First-principles data

Al2AsP [#123]
functional: PBEsol
remark: doubtful
density of states N(E) averaged over approximately E_F ± 0.4 eV: 0.366 states/eV per atom

Ti3NbAl12 [Im-3m]
functional: HSE06
density of states N(E) averaged over approximately E_F ± 0.4 eV: 0.448 states/eV per atom

rhombohedral perovskite LaCuO3, rhenium-on-copper substitution, 1 out of 8
functional: rMS-RPBEl
density of states N(E) averaged over approximately E_F ± 0.4 eV: 0.200 states/eV per atom

intermetallic La2Au3AgAl4 [#115]
functional: r²SCAN
density of states N(E) averaged over approximately E_F ± 0.4 eV: 0.501 states/eV per atom

fluorite-type PtGa2 [Fm-3m]
functional: PBEsol
remark: doubtful
density of states N(E) averaged over approximately E_F ± 0.4 eV: 0.356 states/eV per atom

intermetallic Sc4Ag2ZnAl [#166], neutral aluminum-on-scandium antisite defect (8-fold site), supercell of 32 atoms
functional: HSE06
density of states N(E) averaged over approximately E_F ± 0.4 eV: 0.510 states/eV per atom

intermetallic Co3Ni8 [#12], zinc-on-cobalt substitution (next to 4 Co and 8 Ni), Zn doping level: 16.7%
functional: LDA
density of states N(E) averaged over approximately E_F ± 0.4 eV: 1.337 states/eV per atom
spin polarization near E_F: -63.94 %
M_tot per cell: 17.45 μB
maximum local spin moment: 1.630 μB

Y4Zn3Ga [R-3m]
functional: PBEsol
density of states N(E) averaged over approximately E_F ± 0.4 eV: 0.821 states/eV per atom